Ba₂₇O₂₆Se [Fm3̄m, #225], spin polarisation off by r²SCAN0 => density 5.99 g/cm³
Na₃₂O₁₅ [Im3̄m, #229], spin polarisation off by r2SCAN => density 2.38 g/cm³, cohesive energy 2.91 eV/atom
In₃Ca₅ [I4/mcm, #140] by r2SCAN => density 3.44 g/cm³, energy above competing phases 26 meV/atom, cohesive energy 2.67 eV/atom, states at Fermi level 0.72 per eV per atom
ferroelectric NbLiO₃ by r2SCAN => density 4.64 g/cm³, energy above competing phases -27 meV/atom, cohesive energy 6.09 eV/atom [observed: density 4.64 g/cm³ (trigonal, X-ray density)]
Ba2GdCu3O7 [Pmmm] by r2SCAN => density 7.02 g/cm³, energy above competing phases 6 meV/atom, cohesive energy 5.08 eV/atom, states at Fermi level 0.20 per eV per atom
CuAsTe [Pnma, #62] by PBEsol => density 6.10 g/cm³, energy above competing phases 33 meV/atom, states at Fermi level 0.20 per eV per atom
Ga₂NiGd [Cmcm, #63] by r2SCAN => density 8.44 g/cm³, energy above competing phases 21 meV/atom, cohesive energy 4.24 eV/atom, states at Fermi level 0.36 per eV per atom
Hf5Si3N [P63/mcm] by r2SCAN => density 11.32 g/cm³, energy above competing phases -16 meV/atom, cohesive energy 6.77 eV/atom, states at Fermi level 0.30 per eV per atom
WTbO₄Br [P1̄, #2] by r2SCAN => density 6.42 g/cm³, energy above competing phases -14 meV/atom
rock-salt ScSb [Fm3̄m, #225] by r2SCAN => density 5.44 g/cm³, energy above competing phases -209 meV/atom, cohesive energy 4.41 eV/atom, states at Fermi level 0.14 per eV per atom [observed: cohesive energy 774 kJ/mol, or 4.01 eV per atom (heats of formation)]
MoMn₇Li₁₆Te₈O₄₈ [R3, #146] by r²SCAN+U => density 5.19 g/cm³, energy above competing phases 76 meV/atom
ReHf₅Ba₂₄O₃₆ [P3̄, #147] by r²SCANh => density 6.88 g/cm³, energy above competing phases 50 meV/atom
CaH₂P₂O₇ [C2/c, #15] by r2SCAN => density 2.50 g/cm³, energy above competing phases -8 meV/atom, cohesive energy 5.11 eV/atom
AgAu3In4Te8 [P1] by r²SCAN+rVV10 => density 6.87 g/cm³, cohesive energy 3.09 eV/atom
Al₂₄Ga₇NiN₃₂ [Cm, #8] by r2SCAN => density 4.01 g/cm³, energy above competing phases 31 meV/atom, cohesive energy 5.46 eV/atom
Au₂Y₅Si₂ [Cmce, #64] by r2SCAN => density 6.83 g/cm³, energy above competing phases 34 meV/atom, cohesive energy 4.93 eV/atom, states at Fermi level 0.71 per eV per atom
Al₃Pd₂Ba [P6/mmm, #191] by r²SCAN+rVV10 => density 6.01 g/cm³, energy above competing phases 125 meV/atom, cohesive energy 4.33 eV/atom, states at Fermi level 0.65 per eV per atom
ScHfSb [I4/mmm] by r2SCAN => density 8.42 g/cm³, energy above competing phases 33 meV/atom, cohesive energy 5.05 eV/atom, states at Fermi level 0.92 per eV per atom
InAg₄Mg₃ [R3̄m, #166] by r2SCAN => density 7.02 g/cm³, energy above competing phases 0 meV/atom, cohesive energy 2.57 eV/atom, states at Fermi level 0.24 per eV per atom
Al₄V₅ [I4/mmm, #139] by r2SCAN => density 4.71 g/cm³, cohesive energy 4.40 eV/atom, states at Fermi level 0.49 per eV per atom
Si by r²SCAN+rVV10 => density 2.32 g/cm³, energy above competing phases 0 meV/atom, cohesive energy 4.82 eV/atom [observed: density 2.329 g/cm³ (diamond, 300 K), cohesive energy 450 kJ/mol (heat of vaporisation)]
SrAl2SiO3N2 [P212121] by r2SCAN => density 3.59 g/cm³, energy above competing phases 112 meV/atom, cohesive energy 5.97 eV/atom [observed: density 3.701 g/cm³ (orthorhombic, calculated from lattice parameters)]
Sr₄Sb₂O [I4mm, #107] by r²SCAN+rVV10 => density 4.78 g/cm³, energy above competing phases -77 meV/atom, cohesive energy 4.15 eV/atom
monazite-type LaAsO₄ by r2SCAN => density 5.53 g/cm³, energy above competing phases -186 meV/atom, cohesive energy 5.64 eV/atom
Ag₂Pt₃ [R3̄m, #166] by r2SCAN => density 16.76 g/cm³, energy above competing phases 22 meV/atom, cohesive energy 4.60 eV/atom, states at Fermi level 0.75 per eV per atom
Cd₃Ti₃O [Fd3̄m, #227] by r2SCAN => density 7.29 g/cm³, energy above competing phases 187 meV/atom, cohesive energy 3.56 eV/atom, states at Fermi level 0.68 per eV per atom
Ga₂₄In₇LuO₄₈ [Cm, #8] by B3LYP => density 5.79 g/cm³, energy above competing phases 94 meV/atom
Pa₃AgLi₁₂Se₁₆ [C2, #5] by r2SCAN => density 5.15 g/cm³, energy above competing phases 69 meV/atom, cohesive energy 3.82 eV/atom
ScTiO [P3m1] by r2SCAN => density 4.41 g/cm³, energy above competing phases 166 meV/atom, cohesive energy 5.83 eV/atom, states at Fermi level 0.67 per eV per atom
In₂Hg₃Se₆ [R3, #146] by r²SCAN+rVV10 => density 6.83 g/cm³, energy above competing phases 22 meV/atom, cohesive energy 2.59 eV/atom
Mo₃S₇Cl₄ [P2₁/c, #14] by r²SCAN+rVV10 => density 3.29 g/cm³, energy above competing phases -2 meV/atom, cohesive energy 4.07 eV/atom
IrB₂ [C2/m, #12] by r2SCAN => density 12.62 g/cm³, cohesive energy 6.55 eV/atom, states at Fermi level 0.362 per eV per atom